rev-vdW-DF2//r2SCAN+rVV10 run on clean (111) facet of Cu, reaction [C6H6N]* + HfCpCl3 → Cl* + [C6H6N]Hf(C5H5)Cl2 (HfCpCl3 = trichloro(cyclopentadienyl)hafnium) at a full inhibitor layer of aniline (bound by aniline → C6H6N* + ½ H2; 5.4 per nm²), less one molecule per cell,, 1.48 nm² surface unit cell (remark: not checked against measurements) finished: reaction energy (from the separated reactants to the separated products) = -0.04 eV